At the transition-state theory on optB88-vdW//r2SCAN+rVV10 (no better than guessing on published processes) level, the initial uptake of MoCl5 after the inhibitor (dimethylamino)trimethylsilane (100 Pa; a full layer wherever it stays) on bare Mo(110) versus amorphous Si3N4 with 4.3 F and 4.3 NH per nm² (precursor at 10 Pa) (remark: r2SCAN+rVV10 missed its lab check on sticking probabilities; first steps on ideal surfaces, not a film's selectivity; one patch of a glass that a learned potential made; the limits are for a further step that takes 1 s or no time; the slab has a lower form; this approach missed its lab check on selectivity; uptake on Mo(110) may be too high) shows a lower limit of log10 of the uptake rate on Mo(110) over that on fluorinated Si3N4 (250 °C) of 0.2, a lower limit of log10 of the uptake rate on Mo(110) over that on fluorinated Si3N4 (400 °C) of 0.8, a lower limit of log10 of the uptake rate on Mo(110) over that on fluorinated Si3N4 (550 °C) of 1.4, a upper limit of log10 of the uptake rate on Mo(110) over that on fluorinated Si3N4 (250 °C) of 3.1, a upper limit of log10 of the uptake rate on Mo(110) over that on fluorinated Si3N4 (400 °C) of 3.4 and a upper limit of log10 of the uptake rate on Mo(110) over that on fluorinated Si3N4 (550 °C) of 3.5.